{"compound": "TcIn₃₀TlO₃₂", "space_group": "P4mm", "method": "r²SCAN", "modulus of elasticity in shear [GPa]": 27, "Young's modulus of elasticity [GPa]": 74}
{"compound": "In₄Pd₅Ti", "space_group": "Cmmm", "method": "r²SCAN", "modulus of elasticity in shear [GPa]": 29, "Young's modulus of elasticity [GPa]": 82}